Simulation summary

With PBE, we obtain for the (110) surface of rock-salt BaTe (space group Fm-3m) (17.5 Å film) a mean distance to the nearest neighbour of 3.472 Å, a distance between the film's outermost nuclei of 15.01 Å and a shortest distance between two atoms of 3.396 Å. Calculations on a NiAs-type CrSb(11-20) slab (7.9 Å thick film) with PBEsol yield a mean distance to the nearest neighbour of 2.652 Å, a distance between the film's outermost nuclei of 6.114 Å and a shortest distance between two atoms of 2.649 Å.